Calculated properties

HSE06 ΔSCF on r2SCAN+rVV10 geometries predicts that a surface Hf atom (bonded to 5 O and N, and to N of the adsorbate; 1.2 Å below the adsorbate-free surface's top heavy atom) beside intact adsorbed pyridine on aminated (001)-oriented monoclinic HfO2 with surface densities of 3.8 nm⁻² for bridging NH2 and 3.8 nm⁻² for bridging OH (coverage 0.95 × 10¹⁴ cm⁻²) (remark: its lab check passed, but had no case like this; the surface is metastable, as it has a lower form; its calibration, in a metal, may not carry over; less sure for a transition metal in a compound) has a Hf 4f7/2 core ionization energy (relative to the vacuum level of the surface with no adsorbate, calibrated using one experimental peak) of 20.66 eV.